Calculated properties

detailed balance with unit sticking on optB88-vdW//rev-vdW-DF2 gives NO on the (211) surface of rhodium (remark: the same calculation in rev-vdW-DF2 missed its lab check on binding energies) a log10 of the desorption rate constant in s⁻¹ (200 °C) of -13.2, a log10 of the desorption rate constant in s⁻¹ (300 °C) of -8.1 and a log10 of the desorption rate constant in s⁻¹ (400 °C) of -4.5.

r²SCAN+rVV10 predicts that a freestanding HfO₂ membrane with (100) faces and 6 cation layers, derived from the centrosymmetric Pbcn polymorph (Miller indices based on a 4.9 × 5.7 × 5.2 Å unit cell, relaxed in-plane lattice constants, areas taken before relaxation, unpassivated) (remark: not checked against measurements) has a spacing between cation layers 1 and 2 (counted from the surface, mean of both faces) of 2.385 Å, a spacing between cation layers 2 and 3 (counted from the surface, mean of both faces) of 2.392 Å and a spacing between cation layers 3 and 4 (counted from the surface, mean of both faces) of 2.392 Å.

r²SCAN with a full core hole gives an O atom (neighbours Zn at 1.89 Å (which has 4 O), In at 2.04 Å (5 O), In at 2.05 Å (5 O)) in amorphous In-Ga-Zn oxide (In:Ga:Zn = 4:2:3) (defect-free, quenched sample 3, 1 eV broadening, energy scale calibrated to ZnO's measured peak) (remark: not checked against measurements; a learned potential made the glass) a peak cross-section of the O K-edge absorption (1st of 4 peaks) of 0.78 Mb, a peak cross-section of the O K-edge absorption (2nd of 4 peaks) of 0.85 Mb, a peak cross-section of the O K-edge absorption (3rd of 4 peaks) of 0.71 Mb and a peak cross-section of the O K-edge absorption (4th of 4 peaks) of 0.38 Mb.

r2SCAN meta-GGA predicts that a N_Ga center in wurtzite gallium mononitride (most stable configuration of each charge state) (remark: not checked against measurements) has a transition level above valence band (+2/+1) of 0.45 eV, a pressure coefficient of the transition level's height above the valence band (+2/+1) of -45 meV/GPa and a pressure coefficient of the transition level's depth below the conduction band (+2/+1) of 81 meV/GPa.

PBEsol on HSE06 geometries predicts that the In_Si–Oᵢ complex in diamond cubic elemental silicon (charge 0, spin 1/2, about Cs symmetry, nucleus: Si with 3 Si at 2.32 to 2.35 Å and 1 In at 2.53 Å, 3.79 Å from the atom with the most spin) (remark: the isotropic part lacks core polarization) has an isotropic ²⁹Si hyperfine coupling a of -30.2 MHz and an axial ²⁹Si hyperfine coupling b (A∥ = a + 2b) of -11.1 MHz.

scalar-relativistic r²SCAN gives an isolated pair of neutral C and Cd atoms (lowest electronic state found, spin-unrestricted) a net number of unpaired spins (1 Å apart) of 2, a net number of unpaired spins (1.1 Å apart) of 2, a net number of unpaired spins (1.2 Å apart) of 2, a net number of unpaired spins (1.3 Å apart) of 2, a net number of unpaired spins (1.4 Å apart) of 2 and a net number of unpaired spins (1.5 Å apart) of 2.

r²SCAN+rVV10//rev-vdW-DF2 gives the elementary step SiI* + H* → HI* + Si* on Mo₃Si(110) with Si termination (remark: not checked against measurements) a reaction energy (each species adsorbed separately) of 0.69 eV.

PBEsol + Boltzmann transport with a constant relaxation time gives Al₆Fe (Cmcm, no. 63) (structure optimized with r2SCAN, axes chosen so that c > a > b) (remark: the same calculation in r2SCAN missed its lab check on Hall coefficients for a constant mean free path; a component's sign depends on the scattering that is assumed; so anisotropic that a polycrystal's value can lie far from the mean) an ordinary weak-field Hall coefficient at 295 K (negative if electron-like) (field along a) of -0.302 ×10⁻¹⁰ m³/C, an ordinary weak-field Hall coefficient at 295 K (negative if electron-like) (field along b) of 4.25 ×10⁻¹⁰ m³/C, an ordinary weak-field Hall coefficient at 295 K (negative if electron-like) (field along c) of 21.1 ×10⁻¹⁰ m³/C and an ordinary weak-field Hall coefficient at 295 K (negative if electron-like) (averaged over directions) of 8.35 ×10⁻¹⁰ m³/C.

r²SCAN-D4/SMD//B3LYP-D4 with no outer waters predicts that the aqueous conversion of [Al(HO2)3(H2O)3] (octahedral, singlet, ligand bound by 3 O, protonated at O ×3) to [Al(HO2)2(H2O2)(OH)(H2O)2] (octahedral, singlet, ligand bound by 2 O and 1 OH, protonated at O ×3 and coordinated O) (balanced by liquid water; ligand, in any protonation state: peroxide) (remark: not checked against measurements) has a standard Gibbs energy change at 25 °C of 0.0 kJ/mol.

RPBE//rev-vdW-DF2 gives the transfer of one chlorine atom from adsorbed Al(CH₃CH(CH₂)CH₃)Cl₂ to the Al/Ni-terminated NiAl(110) surface leaving adsorbed Al(CH₃CH(CH₂)CH₃)Cl an activation barrier from the adsorbed reactant of 0.40 eV and an energy of the transition state relative to the gas-phase reactant of -0.03 eV.

HSE06 hybrid DFT gives a Hf_Ga center in ZB gallium monoarsenide (spin state with total moment 0 μB for defect charge +1 and 1 μB for defect charge 0) a transition level above valence band (+1/0) of 1.28 eV and a transition level below conduction band (+1/0) of 0.06 eV.

CCSD(T)//PBE0-D3(BJ) gives the gas-phase reaction Al(OiPr)3 + H2O → Al(OH)(OiPr)2 + iPrOH (remark: not checked against measurements) a reaction enthalpy at 298 K of 2.4 kJ/mol.

HSE06 hybrid DFT predicts that an N vacancy in the near-interface region of a SiO₂/Si₃N₄ heterostructure (6.2 Å from interface 2 on the amorphous Si₃N₄ side, bonded to 3 Si atoms, E_F at the valence-band top of amorphous Si₃N₄, relative to molecular N₂) (remark: one site in one model; not checked against measurements) has a formation energy (charge +2) of 1.66 eV, a formation energy (charge 0) of 3.96 eV, a formation energy (charge -1) of 6.70 eV, a formation energy (charge -2) of 9.98 eV and a formation energy (charge -3) of 13.21 eV.

rev-vdW-DF2//r²SCAN+rVV10 predicts that the reaction Ru(tmm)(CO)3 → Ru(tmm)(CO)2* + CO* (Ru(tmm)(CO)3 = tricarbonyl(trimethylenemethane)ruthenium) at a full inhibitor layer of methanethiol (bound by MeSH → CH3S* + ½ H2; 6.1 per nm²), less one molecule per cell, on bare Cu(111) (1.48 nm² cell) (remark: not checked against measurements; a spectator ligand has slipped on or left its metal; an unconfirmed saddle; the inhibitors move aside, over an unknown barrier; the top may be a constrained point on the way into the layer) has a transition-state energy (relative to the separated reactants) of 1.29 eV, an activation barrier (from the adsorbed state) of 2.00 eV and a shift of the transition-state energy by the inhibitor (inhibited less uninhibited surface, each at its best site) of 1.36 eV.

RPBE predicts that a single Ir adatom at a B step (with a triangular microfacet), with W in every second site of its edge, of Ir(111) (remark: the same calculation in r2SCAN+rVV10 missed its lab check on metal adatoms; the added element's arrangement is assumed) has an adsorption energy at the step's foot, from the free atom (negative if bound) of -6.048 eV.

r²SCAN + spin-orbit coupling + Boltzmann transport with a constant mean free path gives tetragonal RuNb (cell and coordinates from the r²SCAN meta-GGA) (remark: the same calculation in r2SCAN missed its lab check; the lattice has imaginary phonons at 295 K in one or more functionals; the mean Hall coefficient's sign depends on the scattering that is assumed) an ordinary weak-field Hall coefficient at 295 K (negative if electron-like) (field along a) of -0.424 ×10⁻¹⁰ m³/C, an ordinary weak-field Hall coefficient at 295 K (negative if electron-like) (field along c) of -0.582 ×10⁻¹⁰ m³/C and an ordinary weak-field Hall coefficient at 295 K (negative if electron-like) (averaged over directions) of -0.477 ×10⁻¹⁰ m³/C.

ωB97M-V/SMD//B3LYP-D4 gives the conversion of H₃PO₄ and GeH₂(OH)(SiH₃) to H₂O and P(O)(OH)₂(OGeH₂SiH₃) in an aqueous medium (non-ionized species at 1 mol·L⁻¹ in pure water, solvent not modeled explicitly) (remark: checked against only a few measurements) a Gibbs energy of reaction at 25 °C of -13.9 kJ/mol and an electronic energy of reaction of -33.5 kJ/mol.

r²SCAN+rVV10//rev-vdW-DF2 predicts that the reaction of adsorbed MoO(NH)(OH) with adsorbed H to produce adsorbed MoO(NH) and H₂O on the Mo/N-terminated (001) surface of β-Mo₂N (remark: this method puts whole depositions too far uphill) has a reaction energy (each species adsorbed separately) of 0.62 eV.

PBEsol (partly with r²SCAN force constants) + T-matrix and Boltzmann transport gives an Au_Si center in β-trisilicon tetranitride (charge state -3, off-center Au, free-carrier scattering neglected, defect concentration 1×10²⁰ cm⁻³) (remark: the same calculation in r2SCAN missed its lab check on dopants that give free carriers; this method makes the pure crystal's conductivity far too high) a mean phonon-defect scattering rate from the mass change alone (2 THz) of 11 ns⁻¹, a mean phonon-defect scattering rate from the mass change alone (3 THz) of 140 ns⁻¹, a mean phonon-defect scattering rate from the mass change alone (4 THz) of 470 ns⁻¹, a mean phonon-defect scattering rate from the mass change alone (6 THz) of 130 ns⁻¹, a mean phonon-defect scattering rate from the mass change alone (8 THz) of 79 ns⁻¹ and a mean phonon-defect scattering rate from the mass change alone (12 THz) of 67 ns⁻¹.

ωB97M-V//ωB97X-D3(BJ) gives RuOCl₂⁺ formation from gas-phase RuOCl₃ (e⁻ + RuOCl₃ → RuOCl₂⁺ + Cl + 2e⁻) (remark: not checked against measurements) a thermochemical threshold energy at 0 K of 12.14 eV.

r²SCAN+rVV10//rev-vdW-DF2 gives the reaction Ru(C2H5)Cp(CO)2* → Ru(CH3CH)Cp(CO)2* + H* on Ru(0001) precovered with 10.1 H per nm² (slab cell with a surface area of 1.59 nm²) (remark: the same calculation in rev-vdW-DF2 missed its lab check on clean surfaces' barriers; the search may have missed a lower arrangement of the layer; further bonds break past the saddle) an activation barrier from the adsorbed reactant of 0.35 eV, an energy of the transition state relative to the gas-phase reactant of -2.57 eV and an energy of the transition state less that on the clean surface, both relative to the gas of 0.49 eV.

B3LYP-D4/C-PCM predicts that the second intermediate in the aqueous cleavage of the Si-N bond of SiH2(NH2)-NHSiH3 (a cluster model of hydrogen-rich nitride or polysilazane) by HF (3 further explicit waters, etchant at 1 mol/L, associative path; at this point: adduct) has a Si-N distance (bond to the leaving group) of 2.046 Å.

r2SCAN meta-GGA predicts that SiGe (F-43m) with Sb on 6.25% of the Si sites (1.5×10²¹ cm⁻³) (ordered alloy, periodic array of neutral dopants, at the undoped r2SCAN lattice) (remark: not checked against measurements; rough, as the carriers share unlike valleys) has a mean linear lattice strain if the cell were freed of 0.545 %, a linear lattice strain per dopant density of 3.72 Å³ and a computed change in the band gap from the dopants' lattice strain alone of 0.025 eV.

r2SCAN meta-GGA predicts that Ru₂CaP₂ (I4/mmm, no. 139) (cell and coordinates from the r²SCAN meta-GGA) has a mean Fermi velocity of 6.71 ×10⁵ m/s.